Crystal & Symmetry & System & measured & Functional & Remark & Result \\
\hline
hexagonal NaAlBiH & #186 & - & - & PET-OMat-S (machine-learned potential) & - & formation energy -0.15 eV per atom \\
hexagonal BaCaOS & #186 & - & - & PBEsol+U+D4 & - & shear modulus (Hill average) 19.04 GPa; Young's modulus (Hill average) 51.15 GPa; elastic constant C11 79.26 GPa; elastic constant C12 43.19 GPa; elastic constant C13 45.07 GPa \\
tetragonal Cr$_{3}$WSb$_{8}$ & #89 & - & - & r²SCAN & - & net magnetic moment 0.80 μB per atom \\
cubic In$_{2}$MnHgF$_{6}$ & #225 & - & - & PBEsol & without LO-TO splitting & highest zone-center phonon frequency 569 cm⁻¹ \\
cubic NbFe$_{2}$In & #225 & biaxially strained by +2% in the (110) plane & - & HSE06 & - & theoretical smallest direct gap 1.466 eV; energy relative to the unstrained cell 14.55 meV/atom; mean in-plane stress, positive in tension 7.993 GPa \\
tetragonal Zr$_{8}$Pd & #139 & - & - & MACE-MPA-0 (machine-learned potential) & without LO-TO splitting & highest zone-center phonon frequency 153 cm⁻¹ \\
orthorhombic Sr$_{2}$Pt$_{2}$Si$_{5}$Ge & #38 & - & - & SevenNet-l3i5 (machine-learned potential) & - & transverse speed of sound in a polycrystal 2.002 km/s; elastic Debye temperature 250.5 K \\
orthorhombic Cd$_{4}$SeTe$_{3}$ & #65 & - & - & PBEsol & - & density of states within about 0.2 eV of the Fermi level 0.450 states/eV per atom \\
trigonal SnSe & #156 & (0001) in-plane biaxial strain of +2.4%, no out-of-plane cell relaxation & - & LDA & doubtful: it relaxed to a cell whose proportions differ from the given one's by over 8%; without LO-TO splitting & highest zone-center phonon frequency 155 cm⁻¹ \\
rhombohedral ZrTiN$_{2}$ & #166 & - & - & PBEsol & - & density of states within about 0.2 eV of the Fermi level 0.386 states/eV per atom; mean Fermi velocity 6.836 10⁵ m/s; Drude plasma energy (mean over directions) 7.505 eV; Drude plasma energy (in the basal plane) 7.387 eV; Drude plasma energy (along c) 7.735 eV; resistivity times mean free path, ρλ (mean over directions) 7.013 10⁻¹⁶ Ω m² \\
D019 Fe3Ga & P63/mmc & -0.8% uniaxial strain along [0001] & unstrained Fe3Ga (Fm-3m): ordered moment = 2.18 μB (for Fe, 298 K, site D) & HSE06 & - & density of states within about 0.2 eV of the Fermi level 0.387 states/eV per atom; spin polarisation near the Fermi level -29.41 %; largest spin moment on one atom 3.089 μB \\
rhombohedral Na$_{3}$CrH$_{6}$ & #148 & - & - & HSE06 & without LO-TO splitting & highest zone-center phonon frequency 1662 cm⁻¹ \\
monoclinic LiSO$_{3}$F & #12 & biaxially strained by +0.75% in the (001) plane & - & CHGNet 0.3.0+D3(BJ) (machine-learned potential) & - & energy relative to the unstrained cell 0.200 meV/atom; mean in-plane stress, positive in tension 0.330 GPa \\
rhombohedral CdZnSeTe & #160 & (10-10) in-plane biaxial strain of +1.6%, no out-of-plane cell relaxation & - & Stillinger-Weber (force field) & - & energy relative to the unstrained cell 5.655 meV/atom; mean in-plane stress, positive in tension 1.974 GPa \\
hexagonal Hf$_{2}$Zr$_{3}$NbN$_{6}$ & #189 & - & - & PBEsol & - & lowest optical phonon at the zone centre (negative if imaginary) 154.7 cm⁻¹; resistivity from phonons at 300 K (in the basal plane) 40.24 μΩ cm; resistivity from phonons at 300 K (along c) 8.501 μΩ cm; electron-phonon coupling constant λ 0.391; electrons' mean free path at 300 K 7.420 nm \\
orthorhombic Zr$_{2}$AuAg & #47 & - & - & PET-OMat-S (machine-learned potential) & doubtful: it relaxed to a cell whose proportions differ from the given one's by over 8% & shear modulus (Hill average) 30.45 GPa; Young's modulus (Hill average) 83.44 GPa; Poisson's ratio (Hill average) 0.370; longitudinal speed of sound in a polycrystal 3.813 km/s; transverse speed of sound in a polycrystal 1.732 km/s; elastic Debye temperature 214.4 K \\
rhombohedral LiBiS$_{2}$ & #166 & - & - & r²SCAN & - & density 4.154 g/cm³; mean distance to the nearest neighbour 2.402 Å; lattice constant a 4.138 Å; lattice constant c 22.65 Å; mean distance from the Li site to its 2 nearest neighbours 2.259 Å \\
ZrCoAs & F-43m & +1.2% biaxial strain in the (001) plane & - & HSE06 & - & lowest optical phonon at the zone centre (negative if imaginary) 215.1 cm⁻¹ \\
ZrMoN & P4/nmm & +1% uniaxial strain along [110] & - & PET-OMat-S (machine-learned potential) & - & energy relative to the unstrained cell 1.664 meV/atom; uniaxial stress, positive in tension 3.840 GPa \\
hexagonal CaRu$_{3}$B$_{2}$ & #191 & - & - & r²SCAN & - & resistivity times mean free path, ρλ (along c) 4.529 10⁻¹⁶ Ω m² \\
tetragonal ZrV$_{2}$N & #129 & - & - & HSE06 & doubtful: it includes the strain energy of another functional's geometry & formation energy -0.95 eV per atom \\
orthorhombic CaZn$_{3}$S$_{4}$ & #38 & - & - & PBEsol & - & volume 21.7 Å³ per atom \\
cinnabar-type HgO & - & - & HgO (montroydite, Pnma): band gap = 1.9 eV & rev-vdW-DF2 & doubtful: two programs disagree under rev-vdW-DF2 & theoretical band gap 1.08 eV \\
monoclinic HgTl$_{2}$SnI$_{4}$ & #12 & - & - & RS-DDH & - & theoretical band gap 2.22 eV \\
cubic HgTe & #216 & biaxially strained by -1.2% in the (001) plane & - & SOGGA & - & energy relative to the unstrained cell 1.165 meV/atom; mean in-plane stress, positive in tension -0.469 GPa \\
orthorhombic LuGeBi & #63 & constrained to the YGeBi lattice & - & PBEsol & - & density of states within about 0.2 eV of the Fermi level 0.376 states/eV per atom \\
rhombohedral HgMg$_{4}$SSe$_{4}$ & #160 & - & - & SOGGA & - & hole mass (harmonic mean over directions) 0.283 m_e \\
PtRhSi & F-43m & - & - & MACE-MPA-0 (machine-learned potential) & - & shear modulus (Hill average) 77.45 GPa; Young's modulus (Hill average) 206.3 GPa; elastic constant C11 365.5 GPa; elastic constant C12 123.5 GPa; elastic constant C44 56.99 GPa; Poisson's ratio (Hill average) 0.332 \\
tetragonal La$_{2}$Cr$_{2}$O$_{3}$Se$_{2}$ & #139 & constrained to the La$_{2}$Cr$_{2}$O$_{3}$S$_{2}$ lattice & - & r²SCAN & - & net magnetic moment 0.89 μB per atom \\
trigonal Ga$_{2}$AlPSb$_{2}$ & #156 & - & - & PBEsol & - & lowest optical phonon at the zone centre (negative if imaginary) 38.48 cm⁻¹; mean lattice thermal conductivity at 300 K 18.67 W/(m K); lattice thermal conductivity across the c axis at 300 K 19.93 W/(m K); lattice thermal conductivity along the c axis at 300 K 16.14 W/(m K); mean lattice thermal conductivity at 300 K with a single isotope of each element 18.96 W/(m K) \\
orthorhombic HfMoGe & #62 & ε_[010] = +1.5%, uniaxial & - & HISS & - & theoretical band gap 0.00 eV \\
Ti6N & P-31m & +0.5% biaxial strain in the (0001) plane & - & HSE06 & without LO-TO splitting & highest zone-center phonon frequency 556 cm⁻¹ \\